Simulation summary

Within r²SCAN, a Si vacancy with added H near the interface of Si4O5N2 on Si(001) (1.0 Å into the Si from interface 1) (remark: one site in one model; the defect moves or rebonds away from this site; not checked against measurements) is found to have a binding energy (positive if bound) relative to interstitial H 5.5 Å into the Si (Fermi level at the CBM of Si) of 2.20 eV.